Computed values

PBE0-D3(BJ)//ωB97X-D3(BJ) predicts that the reactant complex of the gas-phase abstraction Ru(acac)2(CO)2 + CH3 → Ru(CH3C(O)CHC(CH2)O)(acac)(CO)2 + CH4 (doublet; acac: acetylacetonate) (remark: not checked against measurements) has a relative enthalpy at 298 K (vs. separated reactants) of -8.2 kJ mol⁻¹.

r2SCAN+rVV10//rev-vdW-DF2 predicts that Al(CH3)3 adsorbed on Al/Sc-terminated Al3Sc(111) precovered with 3.0 (Cp) per nm² (2.03 nm² cell) (remark: the same calculation in rev-vdW-DF2 missed its lab check on clean surfaces; the surface itself rearranges; may include a further rebuilding of the surface; the clean surface's cell may differ in width; it binds differently on the clean surface) has a change in adsorption energy relative to the clean surface (positive = weaker binding) of 0.55 eV.

LAK on r2SCAN geometries predicts that an In atom (bonded to 5 O; to 6 O without the defect; 2.38 Å from the defect) at an O vacancy (charge +2; the missing O was bonded to 4 In; nearest metals In at 2.4 Å, In at 2.4 Å, In at 2.7 Å, In at 2.9 Å and Zn at 3.6 Å) in indium zinc oxide (amorphous, 2 In per 1 Zn) (remark: such values missed their lab check, which had only other elements; a learned potential made the glass) has a ¹¹⁵In nuclear quadrupole coupling constant (C_Q) of 310 MHz.

rev-vdW-DF2 gives adsorbed SiH₄ on Mo(321) with preadsorbed Br at 7.2 atoms/nm² (cell cross-section 1.11 nm^2) (remark: an adsorbed state may be short-lived; it may split as it lands) a shortest H–Mo bond length between adsorbate and surface of 2.09 Å and a r_max(Si–H), adsorbate-internal bonds of 1.54 Å.

binary-encounter-Bethe (BEB) theory on G0W0 levels//ωB97X-D3(BJ) predicts that gaseous TeMe(NEt2) (name: (diethylamido)(methyl)tellurium) (remark: this method missed its lab check) has a peak total electron-impact ionisation cross-section of 23.6 Å².

r²SCAN predicts that an In atom (bonded to 6 O; 3.82 Å from the defect) at an O vacancy (charge 0; the missing O was bonded to 1 In and 2 Zn; nearest metals Zn at 1.7 Å, Zn at 1.8 Å, In at 1.8 Å, In at 3.2 Å and Ga at 3.5 Å) in amorphous phase of In-Ga-Zn-O with 3:1:2 cation stoichiometry (remark: such values missed their lab check, which had only other elements; a learned potential made the glass) has a ¹¹⁵In nuclear quadrupole coupling constant (C_Q) of -248 MHz and a quadrupolar asymmetry parameter η_Q of 0.42.

DD-PBE0 on HSE06 geometries gives Al-site K (K_Al) in wurtzite AlN (charge -1, spin 1/2, about Cs symmetry, nucleus: Al with 4 N at 1.87 to 1.90 Å, 4.48 Å from the atom with the most spin, mean of 2 alike) (remark: the sign means little, as η is near 1) a ²⁷Al C_Q of -2.80 MHz.

r²SCAN predicts that the As–Sb complex (As_Si–Sb_Si) in diamond cubic Si (spin-polarized, total moment 0 μB at charge state +2 and 1 μB at charge state +1) (remark: the pair isn't bound at some charges; such energies were too low in their lab check) has a vertical emission energy for radiative electron capture at charge state +2 of 0.29 eV, an E_abs for electron photoemission to the conduction band from q = +1 (vertical) of 0.35 eV, an E_em^vert (h⁺ capture, initial q = +1) of 0.42 eV and an E_abs for hole photoemission to the valence band from q = +2 (vertical) of 0.49 eV.